Q: What does r²SCAN ΔSCF on r²SCAN+rVV10 geometries give for a Mo atom (in ClMoO2; bonded to 2 O and Cl, and to O of the surface) of the adsorbed product of the step O-H* + MoO2Cl2 → O-MoO2Cl* + HCl on (OH + H)/Si(100)-(2×1) (one pair per dimer, all OH on one side of the row) (0.85 nm⁻² coverage) (remark: its lab check passed, but had no case like this; its calibration, in a metal, may not carry over; the product may have lower forms; less sure, as electrons probably drifted into a level that the hole pulls down; functionals disagree widely; less sure for a transition metal in a compound)?
A: The Mo 3d5/2 core-level binding energy (CLBE, from the surface's pre-adsorption vacuum level, aligned to one measured peak) is 236.22 eV.